## the reaction Ru(Me-amd)* → Ru* + Me-amd* on Ru/Si-terminated CsCl-type RuSi(110), Me-amd: N,N'-dimethylacetamidinate
harmonic transition-state theory on optB88-vdW//rev-vdW-DF2 results
remark: the same calculation in rev-vdW-DF2 missed its lab check on barriers
log10 kf(200 °C) in s⁻¹: 3.7
log10 kf(300 °C) in s⁻¹: 5.0
log10 kf(400 °C) in s⁻¹: 5.9
log10 of the site-normalized backward rate constant in s⁻¹ at unit coverages, 300 °C: 8.8

## clean GaSb(110), reaction Si (adatom) + Ga (top layer) → Si (top layer) + Ga (adatom) (an adatom's exchange into the top layer), 1.58 nm² cell
r²SCAN+rVV10 results
remark: not checked against measurements
forward barrier from an intermediate state: 0.91 eV
reverse activation barrier Ea(rev): 1.47 eV

## wurtzite AlN co-doped with Zn (25% of cation sites) and W (8.33% of cation sites), zero external stress, random alloy modelled by one Al32Zn12W4N48 SQS, no domain walls
HSE results
remark: not checked against measurements
stiffness coefficient C11: 308 GPa
stiffness coefficient C12: 120 GPa
stiffness coefficient C13: 101 GPa
stiffness coefficient C33: 301 GPa
stiffness coefficient C44: 89 GPa

## V_O near the Al2O3/Al0.25Ga0.75N(0001) interface, 1.1 Å deep in a-Al2O3 on N-face Al0.25Ga0.75N (000-1), interface 2, 3 Al neighbours
HSE results
remark: one site in one model; a metastable level; the defect moves or rebonds away from this site; this method missed its lab check
vertical trap level above EV of Al0.25Ga0.75N, charge state +1 → 0: 2.49 eV
E(q = 0, geometry of q = +1) − E(q = 0, relaxed geometry): 0.97 eV
vertical trap level above EV of Al0.25Ga0.75N, charge state 0 → +1: 0.66 eV
E(q = +1, geometry of q = 0) − E(q = +1, relaxed geometry): 0.86 eV
ΔQ = (Σ mi ΔR_i²)^½ between charge states +1 and 0: 3.3 amu^½ Å

## product-side complex on the gas-phase ligand-exchange pathway from Co(CH2CHCH2)(CO)3 + Zn(C2H5)2 to Co(C2H5)(CO)3 + Zn(CH2CHCH2)(C2H5), singlet state
PBE0-D3(BJ)//ωB97X-D3(BJ) (ωB97X-V for some structures) results
remark: not checked against measurements
relative enthalpy at 298 K (vs. separated reactants): 24.4 kJ/mol

## intermediate in the gas-phase oxidative addition of H2 to Ni(CO)3 to give NiH2(CO)3, spin singlet, original and newly formed bonds coexisting
ωB97X-D3(BJ) (ωB97X-V for some structures) results
relative entropy at 298 K and 1 bar (vs. separated reactants): -84.3 J/(mol K)

## rutile TiO2 (P42/mnm), Fe on Ti's site, charge -2, spin 2, about D2h symmetry
PBEsol on HSE06 geometries results
integrated spin density summed over all Fe sites: 3.55 electrons
integrated spin density summed over all O sites: 0.38 electrons
integrated spin density summed over all Ti sites: 0.07 electrons

## adsorbed Ta cluster of size n = 4 on Cu(111), lowest-energy structure found, unreacted with the surface
GGA-PBEsol results
remark: the same calculation in r2SCAN+rVV10 missed its lab check; rests on an intact structure that is metastable against reacting with the surface
adatom detachment energy (one atom, final state an isolated adatom): 3.10 eV

## coherent epitaxial V film on W(100)
RPBE results
remark: the same calculation in r2SCAN+rVV10 missed its lab check on wetting
film growth energy per atom for ML 1 with unstrained bulk metal as the reference (negative sign = wetting): -0.87 eV
incremental formation energy per atom of layer 2 vs. unstrained bulk metal: -0.06 eV
incremental formation energy per atom of layer 3 vs. unstrained bulk metal: -0.11 eV
Δγ for the first monolayer, bulk-metal reference: -1.37 J/m^2
binding energy per atom of the first monolayer relative to free atoms (positive = bound): 5.70 eV
overlayer-to-subsurface energy difference per atom, E_sub − E_surf, for the first ML capped by one substrate layer: 0.68 eV

## AlN(0001) with 75% NH2 and 25% NH3 on the top-layer Al sites, Cl atom (in Cl5Si2; bonded to Si; one of 5 alike) of reacted Si2Cl6 (split into Cl5H2NSi2 (with NH2 from the slab, with no bond to the surface) and Cl (on Al)), adsorbate coverage of 1.00 per nm²
r²SCAN on r²SCAN+rVV10 geometries results
remark: the slab has an unscreened polarization field; other products may be lower
ground-state partial charge on Cl from Bader analysis: -0.73 e
final-state partial charge on Cl from Bader analysis, including the charge of the core hole: 0.03 e
Bader electrons gained by the adsorbate upon core-hole creation (overestimates the charge transfer): 0.11
initial-state ΔBE(Cl 2p3/2) range across like atoms (max − min): 0.40 eV

## amorphous SiO2 film surface with an areal OH density of 4.1/nm², reaction O-[C3H9Si]* + HfCp2Cl2 → O-Hf(C5H5)2Cl* + [C3H9Si]Cl (HfCp2Cl2 = dichlorobis(cyclopentadienyl)hafnium) at a full inhibitor layer of (dimethylamino)trimethylsilane (bound by SiMe3(NMe2) + H* → SiC3H9* + C2H7N; 2.8 per nm²), less one molecule per cell,, 1.45 nm² surface unit cell, gas-phase pressure of 10 Pa
transition-state theory on ωB97M-V//r²SCAN+rVV10 results
remark: not checked against measurements; a higher saddle may lie on the way; one patch of a glass that a learned potential made; the slab has a lower form; with estimated vibrations
log10(r_net / s⁻¹) per site at 150 °C, competing reactions neglected: -27.0
log10(r_net / s⁻¹) per site at 250 °C, competing reactions neglected: -22.3
log10(r_net / s⁻¹) per site at 350 °C, competing reactions neglected: -19.0

## CH2NH(ads) → CHNH(ads) + H(ads) on tetragonal MoSi2(110) (Mo/Si termination)
harmonic transition-state theory on optB88-vdW//rev-vdW-DF2 results
remark: the same calculation in rev-vdW-DF2 missed its lab check on barriers
log10 kf(200 °C) in s⁻¹: 7.7
log10 kf(300 °C) in s⁻¹: 8.7
log10 kf(400 °C) in s⁻¹: 9.4
log10 of the site-normalized backward rate constant in s⁻¹ at unit coverages, 300 °C: 6.7
log₁₀ of the surface reaction probability per collision from the gas phase at 300 °C: 0.0

## PtSi (platinum silicide) (Pnma), free-standing 0.56 nm thick (100) film, 8-atomic-layer slab, Si-terminated on both sides, unrelaxed spacing of 0.96 Å to the subsurface Pt layer, T = 300 K, transport along [010], projected onto atomic spheres
r²SCAN results
G_layer/G_total (ballistic, layer 1 from the top, Si): 8.4 %
G_layer/G_total (ballistic, layer 2 from the top, Pt): 17.9 %
G_layer/G_total (ballistic, layer 3 from the top, Pt): 18.1 %
G_layer/G_total (ballistic, layer 4 from the top, Si): 5.6 %

## amorphous In-Zn mixed oxide with a molar In-to-Zn ratio of 1:3, O atom (bonded to 4 Zn; 3.89 Å from the defect) at an O vacancy (charge 0; the missing O was bonded to 2 In and 2 Zn; nearest metals In at 1.7 Å, Zn at 2.3 Å, In at 2.5 Å, Zn at 2.6 Å and Zn at 3.1 Å)
HSE06 on r²SCAN geometries results
remark: such values missed their lab check; a learned potential made the glass; it may ionize in a larger cell; includes a lasting rearrangement of the glass; the sign means little, as η is near 1
NQCC C_Q for ¹⁷O: 2.04 MHz

## half-monolayer (2×1) phase of O in triply coordinated sites on Mo(110), Al atom (bonded to 3 C, and to O of the surface) of intact adsorbed AlMe3, adsorbate coverage of 0.89 per nm²
PBEsol ΔSCF on r²SCAN+rVV10 geometries results
remark: its lab check passed, but had no case like this; its calibration, in a metal, may not carry over; at best metastable, as a reacted form is lower
EB(Al 2p3/2) (EF = 0, calibrated to one experimental line): 72.74 eV

## FeF2(CO)2⁻ formation from gaseous FeF2(CO)3 by electron-induced dipolar dissociation with loss of CO⁺
r²SCAN-D4//ωB97X-D3(BJ) results
remark: not checked against measurements; a ground state's spin is unsure
0 K thermochemical limit for the reaction: 11.53 eV